H adatom on a bare TaC(100) slab, surface concentration 0.78E14 cm-2
functional: r2SCAN+rVV10
shortest bond from adsorbate H to surface Ta: 1.81 Å

atomic H adsorbed on bare θ-TaN(0001), ending in Ta, surface concentration 1.12E14 cm-2
functional: RPBE
remark: the surface is metastable, as it has a lower form
shortest bond from adsorbate H to surface Ta: 2.02 Å